Simulation summary

harmonic transition-state theory on r2SCAN+rVV10//rev-vdW-DF2 gives the loss of one H atom from a ligand of adsorbed Rh(acac)2 yielding Rh(CH3C(O)CHC(CH2)O)(acac)* and H* on Rh(100) (acac: acetylacetonate) (remark: the same calculation in rev-vdW-DF2 missed its lab check on barriers) a base-10 logarithm of the forward reaction rate constant in s⁻¹ at 200 °C of 10.1, a base-10 logarithm of the forward reaction rate constant in s⁻¹ at 300 °C of 10.6, a base-10 logarithm of the forward reaction rate constant in s⁻¹ at 400 °C of 10.9 and a log10 kb (s⁻¹ per site, unit coverages) at 300 °C of 6.3. HISS gives a near-interface V_P-F defect in an Al2O3/In-terminated InP(001) stack (2.0 Å into the InP from interface 1, the upper cation-terminated (001) face of InP against Al2O3) (remark: one site in one model; includes a wider rearrangement of the stack; its depth differs with its charge; not checked against measurements) a detachment energy of fluorine as a free atom, with the charge state staying at +1 of 4.27 eV, a detachment energy of fluorine as a free atom, with the charge state staying at 0 of 5.37 eV, a F removal energy referenced to the free atom at EF = (Ec + Ev)/2 of InP (positive if bound) of 4.81 eV and a binding energy with respect to free atomic fluorine for a Fermi level at the InP conduction-band edge (positive means favourable) of 5.21 eV.